{"formula": "4H-carborundum", "case": "B_C–Sc_Si, 4H polytype, charge -1, spin 1/2, on the hexagonal site of C and the quasi-cubic site of Si, about Cs symmetry, nucleus: Si with 3 C at 1.88 to 1.89 Å and 1 B at 1.91 Å, 1.91 Å from the atom with the most spin", "xc": "PBEsol on HSE06 geometries", "remark": "the isotropic part lacks core polarization", "²⁹Si a_iso [MHz]": 21.3, "axial component b of the ²⁹Si hyperfine tensor (A∥ = a + 2b) [MHz]": -2.06}